Computed values

r2SCAN+rVV10 predicts that Ti(0001) on top of Sr-terminated orthorhombic perovskite-structured SrHfO3(101) has an interfacial spacing d of 2.40 Å.
r2SCAN+rVV10 gives CoAl(110) on top of ZrO2(210) (polar orthorhombic hafnia type) an interfacial spacing d of 1.60 Å.
r2SCAN+rVV10 gives Re(0001) on top of rock salt-structured LiF(001) an interfacial spacing d of 2.83 Å.
r2SCAN+rVV10 gives Au(001) on top of Pb-terminated tetragonal perovskite-structured PbTiO3(100) an interfacial spacing d of 2.65 Å.
r2SCAN+rVV10 gives Ba(110) on top of ZrO2(001) (tetragonal zirconia type) an interfacial spacing d of 2.04 Å.
r2SCAN+rVV10 gives Ru(0001) on La-ended La2SiO5(010) (X1 oxyorthosilicate structure) an interfacial spacing d of 1.76 Å.
r2SCAN+rVV10 predicts that Al(111) on top of O-terminated delafossite-structured PtCoO2(0001) has an interfacial spacing d of 1.83 Å.
r2SCAN+rVV10 gives CuZn(110) on top of wurtzite-structured BeO(11−20) an interfacial spacing d of 2.82 Å.